Computed values

Calculations on a two-Hf-backed O dangling-bond trap near the amorphous HfO₂/single-layer MoS₂ interface (1.2 Å into the a-HfO₂ from interface 1) with HISS (remark: one site in one model; a metastable level in HSE06; the glass itself may hold the carrier; the same calculation in HSE06 missed its lab check) yield an energy separation from the monolayer MoS₂ VBM up to the (+1/0) transition level of 0.60 eV and an energy separation from the monolayer MoS₂ VBM up to the (0/-1) transition level of 0.19 eV.
Calculations on an S vacancy in the near-interface region of amorphous Al₂O₃ on a single MoS₂ layer (1.5 Å into monolayer MoS₂ from interface 2, site bonded to 3 Mo) with r²SCAN+rVV10 (remark: one site in one model; one charge is only metastable; a nearby site is lower; a lower state of another sort isn't counted; a broken-symmetry spin state; the same calculation in HSE06 missed its lab check) yield an energy separation from the monolayer MoS₂ VBM up to the (-1/-2) transition level of 1.90 eV.